compound, case, theory, remark, solution energy (taking up rutile TiO2 and giving off monoclinic HfO2) [eV per Ti]
freestanding (001)-oriented monoclinic Hf0.5Zr0.5O2 (P21/c) thin film with a thickness of 6 cation layers, "Hf and Zr in alternate planes, 2×1 cell, bare, doped with 1 Ti for Hf per 53 Å² cell, dopants in the outermost cation layer at the face with the lower vacuum level before doping", one-shot HSE06 on r2SCAN+rVV10 orbitals and geometries, not checked against measurements; includes a lasting rearrangement of the host, -0.674